DFT results

- HfGeSi2O8 (I-4m2): SevenNet-l3i5+D3(BJ) (machine-learned potential) min. optical phonon freq. at Γ (imag. as negative) -109.5 1/cm
- Ir3NiSi2 (#122): r2SCAN-L (remark: doubtful: it includes the strain energy of another functional's geometry) heat of formation -0.47 eV/atom